Formula, System, Theory, Result
second transition state in the aqueous cleavage of the Ge-Ge bond of Ge(OGeH3)(GeH3)2-GeH3 (a cluster model of germanium under its native oxide) by water, "3 further explicit waters, in pure water, associative path; at this point: Ge-Ge breaks", B3LYP-D4/C-PCM, Ge-Ge bond distance (bond to the leaving group) 3.333 angstrom; magnitude of the imaginary vibrational frequency 45 1/cm
intermediate in the aqueous cleavage of the Ge-Ge bond of GeH3-GeH3 (a cluster model of germanium) by water (helped by NH3), "3 further explicit waters, etchant at 1 mol/L, direct path with no adduct; at this point: with the bond broken and a new group on the center", B3LYP-D4/C-PCM, Ge-Ge bond distance (bond to the leaving group) 4.501 angstrom; new-bond length d(Ge–O) 1.832 angstrom; ∠(new ligand–central atom–leaving group) 41 degrees
third transition state in the aqueous cleavage of the Ge-Ge bond of GeH(OH)2-GeH3 (a cluster model of germanium) by water (helped by NH3), "3 further explicit waters, etchant at 1 mol/L, associative path; at this point: H transfer", B3LYP-D4/C-PCM, Ge-Ge bond distance (bond to the leaving group) 4.193 angstrom; magnitude of the imaginary vibrational frequency 1357 1/cm
first intermediate in the aqueous cleavage of the Ge-Ge bond of Ge(OH)3-GeH3 (a cluster model of germanium) by OH⁻ with N(CH3)4⁺, "3 further explicit waters, etchant at 1 mol/L, its parts already together, associative path; at this point: adduct", B3LYP-D4/C-PCM, Ge-Ge bond distance (bond to the leaving group) 2.452 angstrom
transition state in the aqueous cleavage of the Ge-Ge bond of GeH2(GeH3)-GeH3 (a cluster model of germanium) by HF2⁻, "2 further explicit waters, etchant at 1 mol/L, direct path with no adduct; at this point: 2 Ge-F bonds form, Ge-Ge breaks and H transfer", B3LYP-D4/C-PCM, Ge-Ge bond distance (bond to the leaving group) 3.855 angstrom; magnitude of the imaginary vibrational frequency 35 1/cm
first transition state in the aqueous cleavage of the Ge-Ge bond of GeH(OH)2-GeH3 (a cluster model of germanium) by acid hydrolysis with H3O⁺, "3 further explicit waters, etchant at 1 mol/L, direct path with no adduct; at this point: Ge-O forms, Ge-Ge breaks and H transfer", B3LYP-D4/C-PCM, Ge-Ge bond distance (bond to the leaving group) 3.399 angstrom; magnitude of the imaginary vibrational frequency 95 1/cm; bond-forming Ge–O distance 1.818 angstrom; forming bond–leaving group bond angle 169 degrees
"intermediate in the aqueous cleavage of the Ge-Ge bond of GeH-Ge at a corner of a ten-atom cage cut from germanium and capped with H, as on a (111) face (a cluster model of germanium) by HF", "3 further explicit waters, etchant at 1 mol/L, dissociative path; at this point: with the bond broken and nothing in its place", B3LYP-D4/C-PCM, Ge-Ge bond distance (bond to the leaving group) 3.218 angstrom